Computed values

PBEsol predicts that HfScN2 in R-3m, rhombohedral (remark: without LO-TO splitting) has a highest-frequency Γ mode without LO–TO splitting of 593 cm-1.